First-principles data

MACE-MPA-0 (machine-learned potential) gives wurtz-kesterite Ag2ZnSiS4 (uniaxial strain ε = -1% along [001]) (remark: without LO-TO splitting) a highest zone-center phonon frequency of 486 cm⁻¹.